Computed values

Calculations on the reaction Ru(cyclo[C(CHCH3)CHCHCHCH])(EtCp)* → Ru(EtCp)* + cyclo[C(CHCH3)CHCHCHCH]* on Ru(0001) with optB88-vdW//rev-vdW-DF2 (remark: the same calculation in rev-vdW-DF2 missed its lab check) yield an energy barrier for the surface reaction from the adsorbed initial state of 0.07 eV. With RPBE//rev-vdW-DF2, we obtain for the surface reaction cyclo[C(CC)CCHCHCHCH](ads) → cyclo[CCCHCHCHCH](ads) + C2(ads) on Mo(111) an energy barrier for the surface reaction from the adsorbed initial state of 0.77 eV.